Calculations on K2PdS2 (Cmc2_1) with GGA-PBEsol yield a lowest Γ-point phonon frequency excluding acoustic modes (imaginary reported as negative) of 24.27 cm-1.
With rVV10, we obtain for C2Cl4N3P (Cmcm) (at 8 GPa) a lowest Γ-point phonon frequency excluding acoustic modes (imaginary reported as negative) of 34.39 cm-1.
With GGA-PBEsol, we obtain for Tl2TeCl4I2 (I4/m) a lowest Γ-point phonon frequency excluding acoustic modes (imaginary reported as negative) of 23.47 cm-1, an average high-frequency dielectric constant of 5.571 and a long-wavelength index of refraction (isotropic average) of 2.360.
With HSEsol, we obtain for UAl3 (Pm-3m) (+2.25% uniaxial strain along [001]) (remark: not the ground state; doubtful) a lowest Γ-point phonon frequency excluding acoustic modes (imaginary reported as negative) of 163.3 cm-1.
With PET-OMat-S (machine-learned potential), we obtain for Ag2SnSbSe4 (P2/m) a lowest Γ-point phonon frequency excluding acoustic modes (imaginary reported as negative) of 41.85 cm-1.
Calculations on Sc2Sn (P4/nmm) with PET-MAD-S 1.6 (machine-learned potential) yield a lowest Γ-point phonon frequency excluding acoustic modes (imaginary reported as negative) of 87.34 cm-1.
Calculations on Zr3VCN3 (P4/mmm) with MACE-MPA-0 (machine-learned potential) (remark: not the ground state) yield a lowest Γ-point phonon frequency excluding acoustic modes (imaginary reported as negative) of 112.2 cm-1.
Calculations on Ni3Au2Ga2 (R-3m) with r2SCAN meta-GGA yield a lowest Γ-point phonon frequency excluding acoustic modes (imaginary reported as negative) of 80.04 cm-1.
With SevenNet-l3i5 (machine-learned potential), we obtain for CdHg3Zn3Te7 (R3m) a lowest Γ-point phonon frequency excluding acoustic modes (imaginary reported as negative) of 15.29 cm-1.
With EAM (force field), we obtain for Co3Ni5 (P4/mmm) a lowest Γ-point phonon frequency excluding acoustic modes (imaginary reported as negative) of 82.53 cm-1.
With MACE-MPA-0 (machine-learned potential), we obtain for V12Cu3Ni (I4/mmm) a lowest Γ-point phonon frequency excluding acoustic modes (imaginary reported as negative) of -51.66 cm-1.
Calculations on CoAgCu2Al6 (P3m1) with GGA-PBEsol yield a lowest Γ-point phonon frequency excluding acoustic modes (imaginary reported as negative) of 82.29 cm-1.
With MACE-MPA-0 (machine-learned potential), we obtain for Cr8Ru (I4/mmm) a lowest Γ-point phonon frequency excluding acoustic modes (imaginary reported as negative) of 129.1 cm-1.
With SevenNet-0 (machine-learned potential), we obtain for UNi2 (Cmcm) a lowest Γ-point phonon frequency excluding acoustic modes (imaginary reported as negative) of 50.81 cm-1.
With PET-MAD-S 1.6 (machine-learned potential), we obtain for Tl4C2Te5Se (C2) a lowest Γ-point phonon frequency excluding acoustic modes (imaginary reported as negative) of 14.47 cm-1.
Calculations on Ge3ZnS4 (R-3m) with PET-MAD-S 1.6 (machine-learned potential) yield a lowest Γ-point phonon frequency excluding acoustic modes (imaginary reported as negative) of -117.3 cm-1.
Calculations on CaSiSe3 (Pm-3m) with MACE-MPA-0 (machine-learned potential) yield a lowest Γ-point phonon frequency excluding acoustic modes (imaginary reported as negative) of -143.5 cm-1.
With GGA-PBEsol, we obtain for Sc4PtAg2Ga (R-3m) a lowest Γ-point phonon frequency excluding acoustic modes (imaginary reported as negative) of 51.84 cm-1.
With GGA-PBEsol, we obtain for Sc2TaMn (Imm2) a lowest Γ-point phonon frequency excluding acoustic modes (imaginary reported as negative) of 113.6 cm-1.
Calculations on ordered Ba0.5Sr0.5Sc2O4 (P-31m) with SG4 yield a lowest Γ-point phonon frequency excluding acoustic modes (imaginary reported as negative) of -60.89 cm-1.
Calculations on PdNiCuSn (Pmmm) with GGA-PBEsol yield a lowest Γ-point phonon frequency excluding acoustic modes (imaginary reported as negative) of 114.6 cm-1.
With PET-MAD-S 1.6 (machine-learned potential), we obtain for RbLiZrF6 (P312) a lowest Γ-point phonon frequency excluding acoustic modes (imaginary reported as negative) of 68.21 cm-1.
With r2SCAN+D3(BJ), we obtain for C14H14N4O4 (P-1) a lowest Γ-point phonon frequency excluding acoustic modes (imaginary reported as negative) of 63.25 cm-1.
With PET-MAD-S 1.6 (machine-learned potential), we obtain for In6PAs5 (R3) a lowest Γ-point phonon frequency excluding acoustic modes (imaginary reported as negative) of 48.34 cm-1.